DFT results

Task: estimate the DFT (LDA) result for ZrGeO4 (I41/a).
Answer: theoretical bandgap energy 4.04 eV

Q: What does SevenNet-0 (machine-learned potential) give for ZnCd3SeTe3 (R3m)?
A: The elastic modulus C44 is 9.69 GPa, the Poisson's ratio from the Hill-averaged bulk and shear moduli is 0.375, the polycrystalline longitudinal elastic wave velocity vl is 2.927 km/s, the S-wave velocity of the polycrystalline material is 1.307 km/s and the θD^el is 136.8 K.

Q: What does DFT (r2SCAN) give for CdBe2S2Se (Imm2, No. 44) (-1.6% uniaxial strain along [100])?
A: The theoretical bandgap energy is 1.96 eV.

Q: What does DFT (PBEsol) give for CdAs2 (cadmium diarsenide) (I4_122, No. 98)?
A: The shear modulus (VRH average) is 20.26 GPa, the E_Hill is 52.90 GPa, the elastic modulus C11 is 51.03 GPa, the elastic modulus C12 is 38.88 GPa, the elastic modulus C13 is 36.97 GPa and the elastic modulus C33 is 91.67 GPa.

Q: What does DFT (r2SCAN) give for CaAgCuSi2 (F222, No. 22)?
A: The unit cell dimension c is 10.24 Å, the ρ is 5.056 g/cm³, the average nearest-neighbor distance is 2.556 Å and the average distance d_avg from Ca to the 16 nearest atoms is 3.222 Å.

Task: estimate the DFT (r2SCAN) result for B6AsP3Sb2 (P1, No. 1).
Answer: conduction-band effective mass 0.29 m_0

Q: What does DFT (PBEsol) give for CsAcF4 (P4/mmm)?
A: The static relative permittivity is 7.7.

Q: What does hybrid DFT (HSE06) give for Sn2MoS2Se4 (P-3m1)?
A: The theoretical bandgap energy is 0.00 eV.

Q: What does hybrid DFT (HSE06) give for Ni3SnN (Pm-3m, No. 221)?
A: The cell volume per atom is 11.4 Å³/atom.

Q: What does DFT (r2SCAN) give for K3Na6As2P (Immm) (+1.5% biaxial strain in the (010) plane) (remark: without LO-TO splitting)?
A: The highest Γ-point phonon frequency is 205 cm^-1.

Task: estimate the MACE-MPA-0 (machine-learned potential) result for HfSnO (P3m1, No. 156) (remark: doubtful: it relaxed to a cell whose proportions differ from the given one's by over 8%).
Answer: cell volume per atom 19.7 Å³/atom

Q: What does DFT (PBEsol) give for Zn3CoN (P4/mmm)?
A: The net spin moment is 0.12 μ_B/atom.

Task: estimate the DFT (PBEsol) result for ordered PdAl0.75In1.25 (P-43m, No. 215).
Answer: E_form -0.43 eV/atom

Q: What does PET-OMAD-S (machine-learned potential) give for YPd (Cmcm, No. 63)?
A: The cell volume per atom is 21.5 Å³/atom.

Task: estimate the MN12-SX result for 1T-hafnium disulfide (at 8 GPa).
Answer: theoretical Eg^dir 2.382 eV

Q: What does DFT (r2SCAN) give for CaMgSbH (P4/nmm, No. 129)?
A: The conduction-band effective mass is 0.36 m_0.